Computed values

| compound | space group | system | theory | remark | result |
|---|---|---|---|---|---|
| gaseous SiEt4⁺ | - | doublet, cation of: tetraethylsilane | ωB97X-D3(BJ) | - | Hirshfeld charge q(Si) 0.47 e; least positive Hirshfeld charge on one ethyl ligand 0.05 e; most positive Hirshfeld charge on one ethyl ligand 0.37 e; Hirshfeld atomic spin population of silicon 0.17; lowest Hirshfeld spin population on one ethyl ligand 0.04; highest Hirshfeld spin population on one ethyl ligand 0.70 |
| gaseous MoOBr⁻ | - | triplet, anion of: bromooxomolybdenum | ωB97M-V//ωB97X-D3(BJ) | the singlet is spin-contaminated, so the true gap is probably about twice this; a ground state's spin is unsure | electronic energy difference (singlet minus triplet) 0.35 eV |
| monoclinic hafnium dioxide | #14 | substitutional Rh on the Hf site, net spin 3 μB at charge +2 and 2 μB at charge +1 | DFT-HSE06 | the same atoms are lower as another defect; the spin is unsure; the host itself traps this carrier about as well | trap level E_t − E_v (+2/+1) 0.33 eV; trap depth E_c − E_t (+2/+1) 5.39 eV |
| SiH3CH3(ads) → SiH2CH3(ads) + H(ads) on NiSi(111) with mixed Ni/Si termination | - | - | optB88-vdW//rev-vdW-DF2 | not checked against measurements | reaction energy at infinite separation of the adsorbed species -1.19 eV |